- Ge(100)-(2×1) with one SH and one H on each dimer, all SH on the same side of the dimer row, etch step (*Ge)2(*GeH)Ge(SH) + HF(g) + HF(g) → (*Ge)2(*GeH)GeF + HF(g) + H2S(g) (HF replacing SH, with a second HF as the proton's relay), at a site where one Ge atom starts bonded to S at 2.26, Ge at 2.45, Ge at 2.46, Ge at 2.50 Å, 1.28 nm² cell: r2SCAN+rVV10 (remark: this method missed its lab check on barriers) E_a from the adsorbed state 0.79 eV, transition-state energy relative to the separated reactants -0.12 eV, reverse reaction barrier with the products still adsorbed 0.51 eV, overall barrier including desorption (largest rise from any state to a later one) 1.03 eV
- a-In–Ga–Zn–O with cation ratio In:Ga:Zn = 1:3:2, Ga atom (bonded to 5 O; 2.47 Å from the defect) at an O vacancy holding two H (charge +2; as one H on metal and a hydroxyl; the missing O was bonded to 1 In, 1 Ga and 2 Zn; nearest metals Ga at 1.7 Å, Zn at 2.1 Å, Zn at 2.3 Å, In at 2.8 Å and Ga at 3.5 Å): HSE06 on r2SCAN geometries (remark: such values missed their lab check; a learned potential made the glass) ⁷¹Ga quadrupole coupling constant (C_Q) -14.4 MHz
- aqueous-phase scission of the silicon–nitrogen bond in Si(CH3)2(NH2)-NHSiH3 (a molecular model for SiCN) by the HF2⁻ ion, microsolvated by 3 extra waters, 1 mol/L etchant, associative route, not the most favorable path found: r2SCAN-D4/SMD//B3LYP-D4 (remark: this method missed its lab check; ωB97M-V's Si-N barriers are far below those from measured etch rates) overall free-energy barrier ΔG‡ (25 °C, largest climb from the reactants or any earlier minimum) 87.4 kJ/mol
- CoSi2 (Fm-3m), self-supporting film (orientation (111), thickness 2.45 nm), [1-21] transport at 300 K, 24 atomic layers, two Si-terminated surfaces with an as-cut outer Si–Co interlayer distance of 0.77 Å: r2SCAN (remark: not checked against measurements) width-normalised ballistic conductance for a chemical potential shift of -0.2 eV 25.9 G₀/nm, width-normalised ballistic conductance for a chemical potential shift of -0.1 eV 24.3 G₀/nm, width-normalised ballistic conductance for a chemical potential shift of +0.1 eV 23.3 G₀/nm, width-normalised ballistic conductance for a chemical potential shift of +0.2 eV 21.2 G₀/nm